First-principles data

crystal & symmetry & case & method & remark & result \\
\hline
SrTeF$_6$ & #12 & - & HSE06 & - & elastic Debye temperature 266.1 K \\
NaSrZnBi & #216 & on the lattice of NaSrHgBi & vdW-DF2 & without LO-TO splitting & top optical phonon 103 cm⁻¹ \\
Pb$_4$S$_3$Te & #12 & - & r²SCAN & - & lattice constant a 14.35 Å; lattice constant b 4.323 Å; lattice constant c 7.467 Å; density 7.657 g/cm³; mean distance to the nearest neighbour 3.021 Å; β of the conventional cell 99.78 ° \\
Cs$_2$HgPo$_2$ & #12 & - & PET-MAD-S 1.6 (machine-learned potential) & doubtful: it relaxed to a cell whose proportions differ from the given one's by over 8% & lowest optical phonon at the zone centre (negative if imaginary) 12.00 cm⁻¹ \\
LiHfNO & Pmmn & - & r²SCAN & - & volume 10.6 Å³ per atom \\
tungstenite (tungsten disulfide) & #194 & +1.5% uniaxial strain along [11-20] & vdW-DF-cx & - & energy relative to the unstrained cell 2.786 meV/atom; uniaxial stress, positive in tension 3.322 GPa \\
InBiO$_4$ & #65 & - & r²SCAN & - & longest distance from O to its first shell of neighbours 2.181 Å \\
CdHgO$_2$ & #122 & - & r²SCAN & - & density 8.418 g/cm³; mean distance to the nearest neighbour 2.209 Å; lattice constant a 5.142 Å; lattice constant c 10.29 Å; mean distance from the Hg site to its 4 nearest neighbours 2.265 Å \\
WAlS4 & Cmmm & - & HISS & - & density of states within about 0.4 eV of the Fermi level 0.372 states/eV per atom \\
BaZn3O4 & Cmmm & - & PBEsol & - & energy of formation -1.54 eV per atom \\
Cu2HgPbS2Se2 & Fmm2 & - & PET-OMAD-S (machine-learned potential) & - & shear modulus (Hill average) 17.83 GPa; Young's modulus (Hill average) 48.69 GPa; Poisson's ratio (Hill average) 0.366; longitudinal speed of sound in a polycrystal 3.523 km/s; transverse speed of sound in a polycrystal 1.621 km/s; elastic Debye temperature 190.8 K \\
W$_2$GeSi$_3$ & #5 & - & PBEsol & - & longitudinal speed of sound in a polycrystal 5.926 km/s; transverse speed of sound in a polycrystal 3.275 km/s; elastic Debye temperature 453.7 K \\